Calculated properties

Compound & Space group & Case & Theory & Result \\
\hline
CuIr$_7$Th$_4$ & R$\bar{3}$m & (0001) facet & r2SCAN meta-GGA & surface energy per unit area 1.83 J m⁻² \\
LiGdHfO4 & Pnma & - & PET-OMat, harmonic, on a structure that the potential relaxed and DFT didn't & minimum optical mode frequency at Γ from a machine-learning force field (MLFF, imaginary modes negative) 56 cm^-1; highest zone-centre mode wavenumber from an ML force field neglecting LO/TO splitting 669 cm^-1; lowest cell-doubling zone-boundary phonon frequency (MLIP, imaginary modes shown as negative) 42 cm^-1; frequency of the most unstable phonon mode with a machine-learned interatomic potential (negative, or 0 if all modes are stable) 0 cm^-1; highest phonon frequency from a machine-learned interatomic potential 708 cm^-1; ⟨ω$_{ph}$⟩ (ML potential) 333 cm^-1 \\
FePtInO5 & P1 & - & r2SCAN+U & ρ 8.25 g/cm³; energy relative to competing phases 83 meV/atom \\
HgGa6GeAs8 & F-43m, No. 216 & start: HSE06 & G0W0@HSE06 with spin-orbit coupling & G0W0 class margin 0.44 eV; E$_{inv}$ (G0W0, negative for inverted bands) -0.57 eV; persistent inversion energy in the single-shot GW approximation -0.44 eV \\